Simulation summary

PBEsol predicts that Al diffusion along the Σ13 (320)[001] symmetric tilt grain boundary in fcc Cu (remark: the same calculation in r2SCAN missed its lab check) has a segregation energy relative to the most stable site in bulk Cu (negative = favourable) of -0.24 eV.